DFT results

adlayer of RuCp on Ru(10-11), 1.59 nm² cell
functional: rev-vdW-DF2
surface work function at 0.6 adsorbates/nm²: 4.67 eV
layer-averaged Bader charge of the adsorbates at a surface density of 0.6 nm⁻²: 0.12 e
surface work function at 1.3 adsorbates/nm²: 4.38 eV
layer-averaged Bader charge of the adsorbates at a surface density of 1.3 nm⁻²: 0.08 e
surface work function at 1.9 adsorbates/nm²: 4.22 eV
layer-averaged Bader charge of the adsorbates at a surface density of 1.9 nm⁻²: 0.04 e

an adlayer of atomic Al on Al/Ni-terminated NiAl(110), 0.94 nm² cell
functional: rev-vdW-DF2
surface work function at 1.1 adsorbates/nm²: 4.63 eV
layer-averaged Bader charge of the adsorbates at a surface density of 1.1 nm⁻²: 0.68 e
surface work function at 12.8 adsorbates/nm²: 4.40 eV
layer-averaged Bader charge of the adsorbates at a surface density of 12.8 nm⁻²: 0.29 e

an adlayer of OH on Ni/Si-terminated NiSi(010) (axes b < a < c), 1.16 nm² cell
functional: rev-vdW-DF2
remark: the surface itself rearranges; may be far too high, as forms that rebuild the surface were set aside
surface work function at 13.9 adsorbates/nm²: 3.80 eV
layer-averaged Bader charge of the adsorbates at a surface density of 13.9 nm⁻²: -0.78 e

pristine Cu(111), inhibitor layer of 1,2,4-triazole (bound by triazole → C2H2N3* + ½ H2), 1.48 nm² cell, 0.7 molecules per nm²
functional: r2SCAN+rVV10
electron work function: 5.08 eV

Mo (space group Im$\bar{3}$m), freestanding nanowire (growth direction [111], diameter 1.18 nm), 19 atoms per repeat
functional: r2SCAN
remark: this method missed its lab check on elements' work functions
Φ: 4.32 eV

one Cs atom on free-standing pristine monolayer 1H-NbS2, where it lands, in a periodic sheet of 48 atoms
functional: rev-vdW-DF2
vacuum level on the atom's side minus Fermi level: 4.49 eV

Ir/Ir(211), 1.09 nm² cell
functional: rev-vdW-DF2
remark: lies above a mixture of thinner and denser layers in rev-vdW-DF2
surface work function at 14.6 adsorbates/nm²: 5.45 eV
layer-averaged Bader charge of the adsorbates at a surface density of 14.6 nm⁻²: -0.04 e

an adlayer of N(CH3)2 on Si-terminated C54-TiSi2(111), 1.36 nm² cell
functional: rev-vdW-DF2
surface work function at 0.7 adsorbates/nm²: 4.23 eV
layer-averaged Bader charge of the adsorbates at a surface density of 0.7 nm⁻²: -0.75 e
surface work function at 2.2 adsorbates/nm²: 3.50 eV
layer-averaged Bader charge of the adsorbates at a surface density of 2.2 nm⁻²: -0.77 e
surface work function at 2.9 adsorbates/nm²: 3.40 eV
layer-averaged Bader charge of the adsorbates at a surface density of 2.9 nm⁻²: -0.77 e